Computed values

crystal  symmetry  system  method  remark  result
Ni5Pt7  Pmm2  under biaxial strain of -2% in the (010) plane  HSE12  -  calculated band gap 0.00 eV
GeSSnTe  Pm  uniaxial strain ε = -3% along [010]  r2SCAN+rVV10  -  lattice constant a 4.808 Å; lattice constant b 3.904 Å; lattice constant c 11.26 Å; density 5.517 g/cm³; mean distance to the nearest neighbour 2.625 Å; shortest distance from Te to its first shell of neighbours 2.718 Å
C12H12Br2Cl2CuN2  P-1  -  PBEsol+DMFT  -  calculated band gap 0.00 eV
C7H5NO5  P-1  under biaxial strain of +1.6% in the (100) plane  r2SCAN+D3(BJ)  -  calculated smallest direct gap 2.727 eV
Hf2InV  P4/mmm  -  DFT (LDA)  doubtful: it includes the strain energy of another functional's geometry  formation energy -0.08 eV per atom
InPd2Pt3  Fddd  under biaxial strain of -1% in the (001) plane  TASK  -  density of states within about 0.4 eV of the Fermi level 0.761 states/eV per atom
Ni3Cu2Zn3  Immm  +1.5% biaxial strain in the (001) plane  DFT-r2SCAN  -  volume 11.9 Å³ per atom
CaSe2  C2/c  -  optB88-vdW  -  volume 26.0 Å³ per atom